| Crystal | Space group | Case | Theory | Remark | Surface formation energy [J/m²] |
|---|---|---|---|---|---|
| Ga2Ge2O7(110) slab | C2/m | terminated by 2 O over Ga | r2SCAN | - | 0.89 |
| HfTiN2 | R-3m | (10-14) surface, ending in HfTiN2 over HfTiN2 | r2SCAN | - | 1.56 |
| A15 Nb3Bi(211) slab | - | terminated by Nb over NbBi | r2SCAN | - | 1.82 |
| LaRhIn(10-10) slab | P-62m | terminated by La over Rh | r2SCAN | - | 1.06 |
| BaNbO3(10-10) slab | P63/mmc | terminated by half a plane of Ba2O2 over 2 O | r2SCAN | The ionisation energy lies outside the usual range, so it may be wrong | 1.03 |
| KNOF2 | Pnma | (001) surface, ending in O over K | r2SCAN | - | 0.20 |
| BaNi2V2O8 | R-3 | (01-12) surface, ending in O over Ni | r2SCAN+U | - | 0.73 |
| SnSbSe3(101) slab | P21/m | terminated by SnSe over Se | r2SCAN+rVV10 | - | 0.36 |
| Sr(H2PO2)2(110) slab | C2/c | terminated by H over half a plane of O and P | r2SCAN+rVV10 | - | 0.38 |
| Ho2FeC4(011) slab | Ibam | terminated by C over HoC | r2SCAN | - | 1.74 |
| Sc2TaRu3(110) slab | Cmmm | terminated by half a plane of Ru over Sc, Ru and Ta | r2SCAN | - | 2.61 |
| Ge2Se3(01-15) slab | R-3m | terminated by Se over Ge2Se | r2SCAN+rVV10 | - | 0.35 |
| Cs3Au2Br11(001) slab | P21/c | terminated by Br over Br and AuBr | r2SCAN+rVV10 | - | 0.19 |
| Y6As3PSe2(100) slab | C2/m | terminated by Y2AsSe over Y2AsP | r2SCAN | - | 0.60 |
| La2RhCuZn4(010) slab | Amm2 | terminated by La2RhCuZn4 over La2RhCuZn4 | r2SCAN | - | 1.23 |
| BaCo2(PO4)2 | R-3 | (0001) surface, ending in half a plane of Ba over O | r2SCAN+U | - | 0.71 |
| Co8Pd(301) slab | I4/mmm | terminated by Co8Pd over Co8Pd | r2SCAN | - | 2.19 |
| Al2TiO5(100) slab | Cmc21 | terminated by Al2TiO5 over Al2TiO5 | r2SCAN | - | 1.17 |
| SrAs2O4 | C2 | (100) surface, ending in 2 As over 2 O | r2SCAN+rVV10 | - | 0.11 |
| BaPd2P2(100) slab | P4/mmm | terminated by half a plane of PdP2 over BaPd | r2SCAN | - | 1.00 |
| 2H-CuCrO2(10-11) slab | - | terminated by half a plane of O over half a plane of CuO, half a plane of Cr, half a plane of CuO, half a plane of O and Cr | r2SCAN+U | - | 1.59 |
| Ca3AuAl3Si2(10-10) slab | P-62m | terminated by Ca over Si | r2SCAN | - | 1.10 |
| MgHg3Te4(010) slab | Pmn21 | terminated by Hg2Te2 over MgHgTe2 | r2SCAN+rVV10 | - | 0.23 |
| MgAu2Ga | P63/mmc | (0001) surface, ending in half a plane of Mg over Au | r2SCAN | - | 1.13 |